{"compound": "Mo((CH3)3CN)(N(CH3)2) adsorbed on Si-terminated hexagonal MoSi2(10-11)", "method": "rev-vdW-DF2", "shortest bond from adsorbate Mo to surface Si [Å]": 2.39, "shortest bond from adsorbate Mo to surface Mo [Å]": 2.59, "shortest bond from adsorbate N to surface Si [Å]": 1.81, "shortest bond from adsorbate N to surface Mo [Å]": 2.26, "Mo-C bond length within the adsorbate [Å]": 2.61, "longest C-C bond length within the adsorbate [Å]": 1.54}
{"compound": "bixbyite In2O3", "space_group": "Ia-3, #206", "system": "Mg_In–V_In complex, charge 0, spin 1, on the In site with 6 O at a mean 2.18 Å and the In site with 6 O at a mean 2.19 Å, about C1 symmetry, nucleus: In with 5 O at 2.08 to 2.18 Å, 3.62 Å from the atom with the most spin", "method": "r²SCAN on HSE06 geometries", "quadrupole coupling eQVzz/h of ¹¹⁵In [MHz]": 330, "net spin on the atom (in its Voronoi cell) [electrons]": 0.002}
{"compound": "reaction CHF2CF2CHF2(g) + e⁻ → CHF2CF2CF2⁺(g) + H(g) + 2e⁻", "system": "parent molecule: 1,1,2,2,3,3-hexafluoropropane", "method": "ωB97M-V//ωB97X-D3(BJ)", "thermochemical threshold energy at 0 K [eV]": 13.12}
{"compound": "asymmetric tilt GB with tilt axis [110], misorientation angle 90.0° and boundary planes (-1 1 0) and (0 0 -1) in CsCl-type NiAl", "method": "r2SCAN", "radius of the largest interstitial hole, to the nearest nucleus [Å]": 2.09}
{"compound": "4H-SiC", "space_group": "P63mc", "system": "Si on C's site next to interstitial C, 4H polytype, charge 0, on the C site with 4 Si at 1.89 Å, atom: Si with 1 C at 1.86 Å and 4 Si at 2.15 to 2.30 Å, part of the defect", "method": "PBEsol ΔSCF on r²SCAN geometries", "remark": "such values missed their lab check; the frozen core may make Si's shifts 10 to 20% too large", "core-level Si 2p binding-energy shift (relative to the mean over Si's sites in the perfect crystal) [eV]": -1.84}
{"compound": "amorphous gallium-zinc oxide (5:1 Ga:Zn)", "system": "O vacancy (charge +1; the missing O was bonded to 2 Ga and 1 Zn; nearest metals Ga at 1.8 Å, Zn at 2.0 Å, Ga at 2.7 Å, Ga at 3.2 Å and Ga at 3.7 Å)", "method": "HSE06 on r²SCAN geometries", "remark": "not checked against measurements; a learned potential made the glass; this form is never the stable one in HSE06", "standard deviation of the whole ESR pattern from In, Ga and H hyperfine splittings [mT]": 105.9, "standard deviation of the whole ESR pattern from In, Ga and H hyperfine splittings (without the nucleus that adds most) [mT]": 2.5, "participation ratio of the spin (as a share of a cell of about 170 atoms)": 0.026}
{"compound": "a-SiO2 (1 OH per 6 Si, Si36O75H6 supercell)", "system": "reaction Si-O + HF → Si-F + H-O of one molecule with one Si-O bond, at one 1.64 Å bond picked for a low transition state, with the attacked Si bonded to 4 O, and the leaving O to 2 Si at an angle of 120° to the bond", "method": "r²SCAN+rVV10", "remark": "this method missed its lab check on reaction energies; the glass is a bond-switching model; counted from a lower form of the glass", "free energy of reaction (each gas at 1 bar, 25 °C) [eV]": -0.19, "free energy of reaction (each gas at 1 bar, 400 °C) [eV]": 0.35, "free energy of reaction (each gas at 1 bar, 900 °C) [eV]": 1.04}
{"compound": "dipolar dissociation (DD) channel e⁻ + SiHF2I → H⁻ + [SiF2I]⁺ + e⁻ (gas phase)", "method": "r²SCAN-D4//ωB97X-D3(BJ)", "remark": "not checked against measurements", "thermochemical threshold energy at 0 K [eV]": 11.32}
{"compound": "α-cristobalite SiO2(101) surface with 4.9 single silanol groups per nm²", "system": "C atom (in C4H11OSi; bonded to 3 H and C) of the adsorbed product of the step O-H* + SiMe3(OEt) → O-SiMe2(OEt)* + CH4, coverage 0.61 per nm²", "method": "r²SCAN ΔSCF on r²SCAN+rVV10 geometries", "remark": "its lab check passed, but had no case like this; the product may have lower forms", "core-level C 1s binding energy (from the vacuum level of the adsorbate-free surface, calibrated to one measured line) [eV]": 290.74}
{"compound": "SiH3OC(CH3)(CHC(CH3)(O)) adsorbed on the silicon-terminated (011) surface of PtSi (indexed with b < a < c)", "method": "r²SCAN+rVV10//rev-vdW-DF2", "remark": "the same calculation in rev-vdW-DF2 missed its lab check on binding energies; a lower, chelated state may have been missed", "harmonic free energy of adsorption at 10 Pa (200 °C) [eV]": -1.47, "harmonic free energy of adsorption at 10 Pa (300 °C) [eV]": -1.17, "harmonic free energy of adsorption at 10 Pa (400 °C) [eV]": -0.87}
{"compound": "Gd-substituted wurtzite GaN (16.7% cation-site substitution)", "system": "(0001) film at -1% biaxial strain, one quasi-random Ga40Gd8N48 cell, uniform polarization reversal through the layered hexagonal structure", "method": "r2SCAN", "spontaneous polarization (half the charge switched along c) [μC/cm²]": 124.8}
{"compound": "V_O–Cl complex near the a-HfO2/a-InGa3Zn2O8 interface", "system": "0.7 Å into the amorphous InGa3Zn2O8 from interface 1", "method": "HSE06", "remark": "one site in one model; includes a wider rearrangement of the stack; not checked against measurements", "binding energy (positive if bound) relative to a free Cl atom (charge +1 before and after) [eV]": 3.53}
{"compound": "surface step RhF6* + B* → RhF5* + BF* on the (111) face of rhodium", "method": "RPBE//rev-vdW-DF2", "activation barrier from the separately adsorbed reactants [eV]": 0.68}
{"compound": "cubic Lu4Rh7Ge6", "space_group": "Im-3m, #229", "system": "r2SCAN structure", "method": "HSE06", "mean Fermi velocity [×10⁵ m/s]": 4.45}
{"compound": "cleavage of the Si–N bond of the silicon nitride cluster model Si(OH)3-NH2 by H3PO4 in aqueous solution", "system": "1 further explicit water, etchant at 1 mol/L, associative path", "method": "DLPNO-CCSD(T)/CBS//B3LYP-D4 plus ωB97M-V/SMD solvation", "remark": "this method missed its lab check; ωB97M-V's Si-N barriers are far below those from measured etch rates", "Gibbs energy barrier at 25 °C (largest rise from the reactants or any minimum reached first) [kJ/mol]": 26.5, "log10 of the Eyring rate per bond in s⁻¹ (25 °C, 1 mol/L of etchant)": 8.2}
{"compound": "Ca-doped tetragonal (P42/nmc) ZrO2 with Ca on 3.12% of cation sites and compensating vacancies on 1.56% of O sites", "system": "clamped to the polar phase's (001) plane at -1% biaxial strain, in its own lowest orientation, one quasi-random Zr31CaO63 cell", "method": "r2SCAN", "remark": "not checked against measurements", "shortest edge of the pseudocubic cell [Å]": 5.025, "middle edge of the pseudocubic cell [Å]": 5.120, "longest edge of the pseudocubic cell [Å]": 5.235}
{"compound": "Si(001)-(2×1):Cl surface, apart from the reacting sites", "system": "reaction GeH3CH3(g) → GeH2CH3* + H* (dissociative adsorption) at the two atoms of one dimer (bare Si and bare Si), 2.36 nm² cell", "method": "rev-vdW-DF2//r²SCAN+rVV10", "remark": "not checked against measurements", "adsorption energy before reaction (negative if bound) [eV]": -0.79, "reaction energy (from the separated reactants to the product) [eV]": -2.43}
{"compound": "gas-phase formation of SiCl3I and AlHI2 from SiHCl3 and AlI3 via ligand exchange", "method": "ωB97X-D3(BJ)", "activation entropy at 298 K and 1 bar (from separated reactants, singlet path) [J/(mol K)]": -174.6, "zero-point contribution to the activation enthalpy (from separated reactants, singlet path) [kJ/mol]": 1.9}
{"compound": "heavily doped InGaZnO4 (R3m) in which 1.4×10²¹ tantalum atoms per cm³ replace 11.1% of the gallium atoms", "system": "crystal with Ga and Zn in separate layers, periodic array of neutral dopants, at the undoped r2SCAN lattice, no spin-orbit coupling", "method": "HSE06 on r²SCAN geometries", "remark": "not checked against measurements", "number of free electrons per dopant": 2, "calculated band gap of the undoped host [eV]": 2.995}
{"compound": "lone W adatom on an Al-doped W(110) surface (1/4 of top-layer sites substituted)", "method": "transition-state theory on RPBE with r²SCAN+rVV10's prefactor", "remark": "not checked against measurements; the added element's arrangement is assumed", "rate per path of hopping in the easiest direction (25 °C) [s⁻¹]": 5.5e-18, "rate per path of hopping in the easiest direction (100 °C) [s⁻¹]": 4.9e-12, "rate per path of hopping in the easiest direction (250 °C) [s⁻¹]": 2.9e-05, "rate per path of hopping in the easiest direction (400 °C) [s⁻¹]": 0.17}
{"compound": "bare, unpassivated NiSi(010) (space group No. 62, Pnma setting, b shortest)", "system": "surface Ni atom (bonded to H and 4 Si, and to Al of the adsorbate; 0.1 Å above the adsorbate-free surface's top heavy atom) beside reacted AlH3(NMe3) (split into C3H11AlN (on Ni and Si) and H (on Si)), coverage 0.89 per nm²", "method": "RPBE ΔSCF on r²SCAN+rVV10 geometries", "remark": "its lab check passed, but had no case like this; the thin slab distorts; the surface is metastable, as it has a lower form; its calibration, in a metal, may not carry over; other products may be lower", "core-level Ni 2p3/2 binding energy (from the Fermi level, calibrated to one measured line) [eV]": 853.52}
{"compound": "beta-Si3N4", "system": "Mg_Si defect", "method": "DD-RSH-CAM", "transition level above valence band (-1/-2) [eV]": 2.18, "transition level below conduction band (-1/-2) [eV]": 4.71}
{"compound": "elementary step SiH3Cl* + * → SiH2Cl* + H* on CoSi2(111) with Si termination", "method": "RPBE//rev-vdW-DF2", "remark": "DFT didn't follow the whole path", "energy of the transition state relative to the gas-phase reactant [eV]": 0.54}
{"compound": "gas-phase dissociative electron attachment e⁻ + InMe2(NC4H8) → InMe(NC4H8) + CH3⁻", "system": "ligand: pyrrolidino", "method": "B2GP-PLYP-D3(BJ)//ωB97X-D3(BJ)", "remark": "not checked against measurements", "thermochemical threshold energy at 0 K [eV]": 2.71}